DFT results

Task: estimate the HSE06-D3(BJ)//r2SCAN+rVV10 result for the reaction O-[C3H9Si]* + Co(iPr-amd)2 → O-Co(iPr-amd)* + [C3H9Si]iPr-amd (Co(iPr-amd)2 = bis(N,N'-diisopropylacetamidinato)cobalt) at a full inhibitor layer of (dimethylamino)trimethylsilane (bound by SiMe3(NMe2) + H* → SiC3H9* + C2H7N; 2.8 per nm²), less one molecule per cell, on amorphous SiO2 with 4.1 OH per nm² (1.45 nm² cell) (remark: not checked against measurements; a higher saddle may lie on the way; an unconfirmed saddle; one patch of a glass that a learned potential made; the slab has a lower form).
Answer: transition-state energy (relative to the separated reactants) 2.73 eV and activation barrier (from the adsorbed state) 3.58 eV

Task: estimate the r2SCAN+rVV10 result for the reaction Mo(CO)6 → Mo(CO)5* + CO* at a full inhibitor layer of N,N-dimethylaniline (bound by PhNMe2 → C8H10N* + ½ H2; 2.0 per nm²), less one molecule per cell, on clean (110) facet of Mo (supercell area of 1.54 nm²) (remark: not checked against measurements; an unconfirmed saddle).
Answer: transition-state energy (relative to the separated reactants) -5.32 eV, activation barrier (from the adsorbed state) 0.22 eV and shift of the transition-state energy by the inhibitor (inhibited less uninhibited surface, each at its best site) -0.01 eV

Q: What does rev-vdW-DF2//r2SCAN+rVV10 give for the reaction [C6H12BO2]* + MoCl5 → Cl* + [C6H12BO2]MoCl4* at a full inhibitor layer of pinacolborane (bound by HBpin → BC6H12O2* + ½ H2; 2.7 per nm²) on clean (110) facet of W (supercell area of 1.48 nm²) (remark: not checked against measurements; the top may be a constrained point on the way into the layer; the top may be too high)?
A: The transition-state energy (relative to the separated reactants) is 0.36 eV.

Q: What does optB88-vdW//r2SCAN+rVV10 give for the reaction [CH3O3S]* + Ru(tmm)(CO)3 → [CH3O3S]Ru(tmm)(CO)2* + CO (Ru(tmm)(CO)3 = tricarbonyl(trimethylenemethane)ruthenium) at a full inhibitor layer of methanesulfonic acid (bound by MeSO3H → CH3SO3* + ½ H2; 5.6 per nm²) on TiN(100) (clean surface) (supercell area of 1.78 nm²) (remark: not checked against measurements)?
A: The transition-state energy (relative to the separated reactants) is 1.25 eV, the reaction energy (from the separated reactants to the adsorbed products) is 0.96 eV and the reaction energy (from the separated reactants to the separated products) is 1.16 eV.

Q: What does rev-vdW-DF2//r2SCAN+rVV10 give for the reaction O-H* + HfCl4 → O-HfCl3* + HCl at a full inhibitor layer of phenylphosphonic acid (bound by PhPO3H2 + OH* → PC6H5O3* + H* + H2O; 3.3 per nm²), less one molecule per cell, on a-HfO2 slab with 6.7 surface OH per nm² (supercell area of 1.19 nm²) (remark: not checked against measurements; from a constrained structure, not a true saddle; one patch of a glass that a learned potential made; the true top may be higher)?
A: The transition-state energy (relative to the separated reactants) is -0.19 eV, the activation barrier (from the adsorbed state) is 1.11 eV and the shift of the transition-state energy by the inhibitor (inhibited less uninhibited surface, each at its best site) is 1.13 eV.

Q: What does RPBE//r2SCAN+rVV10 give for the reaction Ru(acac)3 → C15H20O6Ru* + H* (by C-H scission, on the surface's metal atoms; Ru(acac)3 = tris(acetylacetonato)ruthenium) on clean distorted cubic-phase TaN(100) (supercell area of 1.54 nm²) (remark: r2SCAN+rVV10 missed its lab check on barriers; a structure isn't fully relaxed; crowded by its periodic images; its electronic state is in doubt; the ideal slab's distortion is peculiar to this cell)?
A: The transition-state energy (relative to the separated reactants) is -0.75 eV.

Task: estimate the r2SCAN+rVV10 result for the reaction [C9H21NO3Si]H* + Ru(EtCp)2 → [C9H21NO3Si]Ru(EtCp)* + EtCpH (Ru(EtCp)2 = bis(ethylcyclopentadienyl)ruthenium) at a full inhibitor layer of (3-aminopropyl)triethoxysilane (bound by APTES → SiC9H22NO3* + ½ H2; 1.3 per nm²) on clean (0001) facet of Ru (supercell area of 1.57 nm²) (remark: not checked against measurements; from a constrained structure, not a true saddle).
Answer: transition-state energy (relative to the separated reactants) 1.93 eV and activation barrier (from the adsorbed state) 2.91 eV

Task: estimate the rev-vdW-DF2//r2SCAN+rVV10 result for the reaction GeCl4 → GeCl3* + Cl* (with one of the surface's OH pulled off it and onto the Ge, so that the unit has no bond to the surface) on amorphous Al2O3 with 7.2 OH per nm² (1.11 nm² cell) (remark: r2SCAN+rVV10 missed its lab check on barriers; a lower path may exist; one patch of a glass that a learned potential made; the saddle may be that of another motion; the slab has a lower form).
Answer: transition-state energy (relative to the separated reactants) 0.12 eV

Q: What does optB88-vdW//r2SCAN+rVV10 give for the reaction [C3H3N2]* + Ru(tmm)(CO)3 → [C3H3N2]Ru(tmm)(CO)2* + CO (Ru(tmm)(CO)3 = tricarbonyl(trimethylenemethane)ruthenium) at a full inhibitor layer of imidazole (bound by imidazole → C3H3N2* + ½ H2; 6.1 per nm²), less one molecule per cell, on bare Cu(111) (1.48 nm² cell) (remark: not checked against measurements; a higher saddle may lie on the way; a spectator ligand has slipped on or left its metal; an unconfirmed saddle)?
A: The transition-state energy (relative to the separated reactants) is 1.51 eV and the activation barrier (from the adsorbed state) is 2.23 eV.

Task: estimate the HSE06-D3(BJ)//r2SCAN+rVV10 result for the reaction Ru(tmm)(CO)3 → C7H5O3Ru* + H* (by C-H scission, and then H2O leaves to the gas; Ru(tmm)(CO)3 = tricarbonyl(trimethylenemethane)ruthenium) at a full inhibitor layer of (dimethylamino)trimethylsilane (bound by SiMe3(NMe2) + H* → SiC3H9* + C2H7N; 2.8 per nm²), less one molecule per cell, on wurtzite CoO(0001) with 5.7 bridging OH per nm² (a model of cobalt's native oxide) (1.40 nm² cell) (remark: not checked against measurements).
Answer: transition-state energy (relative to the separated reactants) 0.49 eV, activation barrier (from the adsorbed state) 1.35 eV, shift of the transition-state energy by the inhibitor (inhibited less uninhibited surface, each at its best site) 0.23 eV, reaction energy (from the separated reactants to the adsorbed products) 0.06 eV and reaction energy (from the separated reactants to the separated products) 0.94 eV

Task: estimate the r2SCAN+rVV10 result for the reaction O-H* + MoO2Cl2 → O-MoO2Cl* + HCl at a full inhibitor layer of pyridine (bound by pyridine → C5H4N* + H*; 2.0 per nm²), less one molecule per cell, on amorphous MoO3 with 4.1 OH per nm² (a model of molybdenum's native oxide) (1.46 nm² cell) (remark: not checked against measurements; a lower path may exist; from a constrained structure, not a true saddle; one patch of a glass that a learned potential made; the constraint may raise the top).
Answer: transition-state energy (relative to the separated reactants) -0.05 eV and shift of the transition-state energy by the inhibitor (inhibited less uninhibited surface, each at its best site) -0.07 eV

Task: estimate the rev-vdW-DF2//r2SCAN+rVV10 result for the reaction Hf(OtBu)4 → Hf(OtBu)3* + OtBu* (with one of the surface's OH pulled off it and onto the Hf in the product's settled form; Hf(OtBu)4 = tetrakis(tert-butoxo)hafnium) on a-InGaZnO4 slab with 6.9 surface OH per nm² (supercell area of 2.33 nm²) (remark: r2SCAN+rVV10 missed its lab check on barriers; a lower path may exist; one patch of a glass that a learned potential made; the slab has a lower form).
Answer: transition-state energy (relative to the separated reactants) -0.85 eV

Task: estimate the rev-vdW-DF2//r2SCAN+rVV10 result for the reaction Ru(EtCp)2 → Ru(EtCp)* + EtCp* (Ru(EtCp)2 = bis(ethylcyclopentadienyl)ruthenium) at a full inhibitor layer of aniline (bound by aniline + OH* → C6H6N* + H2O; 4.9 per nm²) on hydroxylated wz-ZnO(0001) slab with a bridging OH surface density of 5.6 nm⁻² (supercell area of 1.44 nm²) (remark: not checked against measurements; from a constrained structure, not a true saddle; the polar slab has an unscreened field).
Answer: transition-state energy (relative to the separated reactants) 8.94 eV, activation barrier (from the adsorbed state) 9.62 eV and shift of the transition-state energy by the inhibitor (inhibited less uninhibited surface, each at its best site) 8.16 eV

Task: estimate the rev-vdW-DF2//r2SCAN+rVV10 result for the reaction [C4H9S]* + Ru(EtCp)2 → EtCp* + [C4H9S]Ru(EtCp) (Ru(EtCp)2 = bis(ethylcyclopentadienyl)ruthenium) at a full inhibitor layer of butanethiol (bound by BuSH + OH* → C4H9S* + H2O; 5.8 per nm²) on hydroxylated (0001) face of hexagonal La2O3 at an areal OH density of 10.0 nm⁻² (supercell area of 1.20 nm²) (remark: not checked against measurements; from a constrained structure, not a true saddle; the slab has a lower form; the surface has many forms, and lower ones may exist).
Answer: transition-state energy (relative to the separated reactants) 10.38 eV

Q: What does rev-vdW-DF2//r2SCAN+rVV10 give for the reaction [C4H9S]* + CoCp2 → C5H5* + [C4H9S]Co(C5H5) (CoCp2 = bis(cyclopentadienyl)cobalt) at a full inhibitor layer of butanethiol (bound by BuSH → C4H9S* + ½ H2; 6.1 per nm²) on bare Co(0001) (1.47 nm² cell) (remark: not checked against measurements; a structure isn't fully relaxed; an inhibitor lifts off the surface, over an unknown barrier; from a constrained structure, not a true saddle)?
A: The transition-state energy (relative to the separated reactants) is 4.43 eV.

Task: estimate the optB88-vdW//r2SCAN+rVV10 result for the reaction O-H* + Ru(EtCp)2 → O-Ru(EtCp)* + EtCpH (Ru(EtCp)2 = bis(ethylcyclopentadienyl)ruthenium) at a full inhibitor layer of acetylacetone (enol) (bound by Hacac + OH* → C5H7O2* + H2O; 2.5 per nm²) on disordered RuO2 layer on Ru(0001), with 3.8 OH per nm² (a model of ruthenium's native oxide) (1.57 nm² cell) (remark: not checked against measurements; its electronic state is in doubt; one patch of a glass that a learned potential made).
Answer: transition-state energy (relative to the separated reactants) 1.93 eV, activation barrier (from the adsorbed state) 3.54 eV, shift of the transition-state energy by the inhibitor (inhibited less uninhibited surface, each at its best site) 1.84 eV, reaction energy (from the separated reactants to the adsorbed products) 1.38 eV and reaction energy (from the separated reactants to the separated products) 1.02 eV

Q: What does RPBE//r2SCAN+rVV10 give for the reaction RuCp2 → Ru(C5H5)* + C5H5* (RuCp2 = bis(cyclopentadienyl)ruthenium) on clean (010) surface of orthorhombic NiSi (Pnma, b < a and b < c) (supercell area of 1.13 nm²) (remark: r2SCAN+rVV10 missed its lab check on barriers; a higher saddle may lie on the way; a structure isn't fully relaxed; crowded by its periodic images; the path was followed in a higher electronic state; the slab has a lower form)?
A: The transition-state energy (relative to the separated reactants) is 1.41 eV.

Q: What does rev-vdW-DF2//r2SCAN+rVV10 give for the reaction [C9H21NO3Si]H* + Ru(EtCp)2 → [C9H21NO3Si]Ru(EtCp)* + EtCpH (Ru(EtCp)2 = bis(ethylcyclopentadienyl)ruthenium) at a full inhibitor layer of (3-aminopropyl)triethoxysilane (bound by APTES → SiC9H22NO3* + H*; 1.7 per nm²) on amorphous Si3N4 with 4.3 NH2 and 4.3 NH per nm² (1.16 nm² cell) (remark: not checked against measurements; a spectator ligand has slipped on or left its metal; an unconfirmed saddle; its edge-sharing tetrahedra may be unusually reactive; one patch of a glass that a learned potential made; the reference layer relaxed to a lower form; the slab has a lower form)?
A: The transition-state energy (relative to the separated reactants) is 2.78 eV and the activation barrier (from the adsorbed state) is 3.56 eV.

Q: What does HSE06-D3(BJ)//r2SCAN+rVV10 give for the reaction [C4H9S]* + Ru(tmm)(CO)3 → [C4H9S]Ru(tmm)(CO)2* + CO (Ru(tmm)(CO)3 = tricarbonyl(trimethylenemethane)ruthenium) at a full inhibitor layer of butanethiol (bound by BuSH + NH2* → C4H9S* + NH3; 3.4 per nm²), less one molecule per cell, on Si(100)-(2×1) with one Si–NH2 and one Si–H per dimer and all Si–NH2 sites along the same edge of the row (supercell area of 1.18 nm²) (remark: not checked against measurements; an unconfirmed saddle)?
A: The transition-state energy (relative to the separated reactants) is 1.31 eV and the activation barrier (from the adsorbed state) is 1.90 eV.